{"formula": "rhombohedral PbSi₇C₈", "sg": "R3m", "xc": "PBEsol", "remark": "doubtful: the gap is so narrow that the bands may be crossed or inverted", "calculated band gap Eg [eV]": 0.02}
{"formula": "tetragonal FeCu₂Zn₄", "sg": "I4/mmm", "xc": "PET-OMat-S (machine-learned potential)", "average volume per atom [Å^3/atom]": 14.3}
{"formula": "monoclinic GeSi₂C₃", "sg": "Cm", "case": "(001) in-plane biaxial strain of +2%, no out-of-plane cell relaxation", "xc": "PBEsol", "strain energy per atom [meV/atom]": 12.87, "mean in-plane stress σ∥ (positive = tensile) [GPa]": 9.056}
{"formula": "BaGaTaO5", "sg": "C2/c", "xc": "r2SCAN", "direction-averaged optical dielectric constant": 4.007, "orientationally averaged refractive index in the long-wavelength limit": 2.002}
{"formula": "normal spinel magnesium aluminium oxide", "case": "under uniaxial strain of +1.2% in the [111] direction", "xc": "r²SCAN+D3(BJ)", "strain energy per atom [meV/atom]": 1.552, "stress along the uniaxial loading direction (positive for tension) [GPa]": 4.440}
{"formula": "tetragonal ordered Mg₀.₅Zn₀.₅Sc", "sg": "P4mm", "xc": "vdW-DF2", "DOS near EF (about ±0.2 eV) [states/eV per atom]": 1.230, "Fermi-surface average of vF [10⁵ m/s]": 2.705}
{"formula": "tetragonal ZrTiRh", "sg": "P4/nmm", "xc": "r²SCAN-L", "calculated band gap Eg [eV]": 0.00}
{"formula": "cubic Pt₃Cd", "sg": "Pm3̄m", "case": "(001) in-plane biaxial strain of +1.6%, no out-of-plane cell relaxation", "xc": "r2SCAN", "average nearest-neighbour interatomic distance [Å]": 2.854, "shortest Pt–X distance (X in the first shell) [Å]": 2.854, "distance from platinum to the furthest atom in its first coordination sphere [Å]": 2.876}
{"formula": "monoclinic ScSbO₄", "sg": "P2₁/c", "xc": "PET-MAD-S 1.6+D3(BJ) (machine-learned potential)", "remark": "without LO-TO splitting", "highest phonon wavenumber at q = 0 (without LO–TO splitting) [cm-1]": 778}
{"formula": "monoclinic As₂SSe₂", "sg": "C2/m", "xc": "vdW-DF2", "minimum optical phonon frequency ω_min at the Γ point (imaginary modes negative) [cm-1]": -30.37}
{"formula": "monoclinic Y₂InSbTe₆", "sg": "Cm", "xc": "HSE06+D3(BJ)", "remark": "doubtful: it includes the strain energy of another functional's geometry", "ΔEf [eV per atom]": -0.90}
{"formula": "orthorhombic Sb₂Te₅", "sg": "Fdd2", "xc": "PET-OMat-S (machine-learned potential)", "remark": "doubtful: it relaxed to a cell whose proportions differ from the given one's by over 8%", "average volume per atom [Å^3/atom]": 47.4}
{"formula": "tetragonal MgCuP", "sg": "P4/nmm", "xc": "LDA", "ΔEf [eV per atom]": -0.47}
{"formula": "tetragonal Ba₃Sc₂O₆", "sg": "I4/mmm", "xc": "vdW-DF-C09", "remark": "doubtful: it includes the strain energy of another functional's geometry", "ΔEf [eV per atom]": -3.43}
{"formula": "tetragonal Zr₂Sn", "sg": "I4/mmm", "xc": "r2SCAN", "minimum optical phonon frequency ω_min at the Γ point (imaginary modes negative) [cm-1]": 153.1, "basal-plane ρe-ph at 300 K [μΩ cm]": 58.79, "c-axis ρe-ph at 300 K [μΩ cm]": 30.69, "electron-phonon mass enhancement parameter λ": 0.221, "electron MFP at 300 K [nm]": 9.176}
{"formula": "orthorhombic YNi₃Ga₂", "sg": "Cmmm", "xc": "LAK", "DOS near EF (about ±0.2 eV) [states/eV per atom]": 0.717}
{"formula": "rhombohedral Al₂PbBr₆", "sg": "R3", "xc": "r²SCAN+D3(BJ)", "remark": "without LO-TO splitting", "highest phonon wavenumber at q = 0 (without LO–TO splitting) [cm-1]": 479}
{"formula": "BaAl2SnO6", "sg": "R-3", "xc": "MACE-MPA-0 (machine-learned potential)", "G_VRH [GPa]": 45.53, "Young's modulus E in the Hill approximation [GPa]": 120.3, "second-order elastic constant C11 [GPa]": 246.8, "second-order elastic constant C12 [GPa]": 91.15, "second-order elastic constant C13 [GPa]": 45.61, "second-order elastic constant C33 [GPa]": 177.4}
{"formula": "tetragonal CsAgZnSe₂", "sg": "I4̄m2", "xc": "HSE03+SOC", "frequency of the highest optical mode at Γ in the computed cell [cm-1]": 174.7}
{"formula": "hexagonal BaMgSe₂", "sg": "P6₃/mmc", "xc": "HSE06", "average volume per atom [Å^3/atom]": 27.4}
{"formula": "cubic NiCu₇", "sg": "Fm3̄m", "xc": "r2SCAN", "crystal density [g cm⁻³]": 9.271, "average nearest-neighbour interatomic distance [Å]": 2.517, "unit cell dimension a [Å]": 7.119, "mean distance between the nickel site and the 12 closest atoms [Å]": 2.517}
{"formula": "Al2TaC3", "sg": "P-3m1", "xc": "MS0", "ΔEf [eV per atom]": 0.12}
{"formula": "trigonal ZnLaNi₂As₂", "sg": "P3̄m1", "xc": "SevenNet-0 (machine-learned potential)", "remark": "without LO-TO splitting", "highest phonon wavenumber at q = 0 (without LO–TO splitting) [cm-1]": 212}
{"formula": "tetragonal ScTiSi", "sg": "P4/nmm", "xc": "PBEsol", "remark": "without LO-TO splitting", "highest phonon wavenumber at q = 0 (without LO–TO splitting) [cm-1]": 327}
{"formula": "rhombohedral CsAg₂RhF₆", "sg": "R3̄", "case": "+1.6% [112̄0] uniaxial strain, lateral dimensions fixed", "xc": "rev-vdW-DF2", "calculated smallest valence-to-conduction band gap at the same k-point [eV]": 1.562}
{"formula": "trigonal BeZn₂S₃", "sg": "P3m1", "case": "P = 1 GPa", "xc": "HISS", "calculated smallest valence-to-conduction band gap at the same k-point [eV]": 4.687}
{"formula": "hexagonal ZrNiSi", "sg": "P6̄2m", "xc": "mBEEF", "DOS near EF (about ±0.2 eV) [states/eV per atom]": 0.490}
{"formula": "Ba3Hf2S7", "sg": "I4/mmm", "xc": "vdW-DF-cx", "hole effective mass (harmonic mean over directions) [m_e]": 0.799}
{"formula": "trigonal WTaAl₁₀", "sg": "P312", "xc": "EAM (force field)", "G_VRH [GPa]": 18.95, "Young's modulus E in the Hill approximation [GPa]": 52.13, "second-order elastic constant C11 [GPa]": 109.6, "second-order elastic constant C12 [GPa]": 70.93, "second-order elastic constant C13 [GPa]": 41.20, "second-order elastic constant C33 [GPa]": 106.4}
{"formula": "trigonal MgCO₃ (magnesium carbonate)", "sg": "P321", "xc": "LDA", "calculated band gap Eg [eV]": 4.72}
{"formula": "trigonal RuCu₂Al₃", "sg": "P3̄m1", "xc": "PBEsol", "second-order elastic constant C33 [GPa]": 293.5, "second-order elastic constant C44 [GPa]": 49.04, "direction-averaged Drude plasma frequency [eV]": 5.102, "ωp (basal plane) [eV]": 5.281, "intraband plasma frequency ωp (E ∥ c) [eV]": 4.725, "ρ × λ (directional average) [10⁻¹⁶ Ω m²]": 13.04}
{"formula": "rhombohedral HfNb₄", "sg": "R3̄m", "xc": "OFR2", "DOS near EF (about ±0.2 eV) [states/eV per atom]": 1.421}